Computed values

crystal & system & method & result & measured \\
\hline
fluorite CaF2 & - & DFT (PBE) & cell length a 5.516 Å; theoretical density 3.090 g/cc; average nearest-neighbour interatomic distance 2.388 Å; average distance from Ca to its 8 nearest neighbors 2.388 Å & a = 5.46 Å (cubic), density = 3.18 g/cm³ (natural) \\
BP & Al substituting for B in a sheet, 1 in 16 & DFT (PBE) & cell length a 3.226 Å; vertical height h between the lowest and highest atoms 1.733 Å; average distance from the impurity site to the 3 nearest atoms 2.234 Å; relative change in area per atom 0.535 % & - \\